crystal  space group  case  method  remark  result
MgHgSn2P4  I-4  lanthanum-on-mercury substitution (LaHg)  DD-RSH-CAM  -  transition level ε(+/0) measured from the VBM 1.38 eV; transition level ε(+/0) measured down from the CBM 0.00 eV
Mg3NF3  Pm-3m  (100) surface, ending in MgF2 over Mg2NF, from the bulk band edges  HSE  -  EA -0.12 eV
Cu2Al2SeS3  C2  -  r²SCAN  -  ΔEf -0.91 eV atom⁻¹
Zn8TeSe7  F-43m  tellurium vacancy (VTe)  HSE  further charges may be stable  transition level ε(2+/0) measured from the VBM 1.13 eV; transition level ε(2+/0) measured down from the CBM 0.94 eV
RbLiPbS2  C2/m  -  r2SCAN+rVV10  -  hull distance 21 meV/atom; E_coh per atom 3.45 eV atom⁻¹; density 4.29 g/cm^3; energy of formation including the spin-orbit interaction -1.071 eV atom⁻¹
Y11Sn10 (110)  I4/mmm  outermost layer a half-occupied layer of Sn, subsurface 2 Sn and YSn2  r²SCAN  -  outward displacement of the outermost Sn atoms relative to the slab centre 0.01 Å
Si  -  substitutional carbon atom complexed with a substitutional germanium atom (CSi–GeSi)  HSE  -  magnetic moment (q = 0) 0 μB
Ag2Ga2Se3S  C2  nitrogen-on-selenium substitution (NSe), growth environment most conducive to this defect, lattice site 4c (0.24, 0.24, 0.27)  r2SCAN with HSE06 band edges  -  formation energy E_f of the defect with charge 0 for a Fermi level at the top of the valence band 3.33 eV; formation energy E_f of the defect with charge -1 for a Fermi level at the top of the valence band 3.35 eV